Computed values

gaseous Cr(CO)4(SMe2), name: tetracarbonyl(dimethyl sulfide)chromium by B2GP-PLYP-D3(BJ)//ωB97X-D3(BJ) (remark: not checked against measurements; this method's vertical and adiabatic electronic energies are in an impossible order, so at least one is poor) => vertical electron affinity EA_v 1.33 eV
gaseous MoCl5(NH2), name: amidopentachloromolybdenum by CCSD(T)//ωB97X-D3(BJ) (remark: not checked against measurements) => vertical electron affinity EA_v 3.92 eV, adiabatic electron affinity EA_ad 4.36 eV